First-principles data

At the r²SCAN+rVV10 with HSE06 band edges level, S on O's site in C12H10Dy2O16 [P-1] (site 2i at 0.19 0.44 0.43, in equilibrium with the phases into which the crystal would decompose) shows a defect formation energy ΔH_D,q (q = +1, E_F = E_V) of 0.20 eV.
According to r²SCAN with HSE06 band edges, Cl on O's site in Sn7GeO16 [Immm] (site 8l at 0 0.19 0.38, in the growth that favours it most) (remark: further charges may be stable) has a defect formation energy ΔH_D,q (q = +1, E_F = E_V) of -0.38 eV.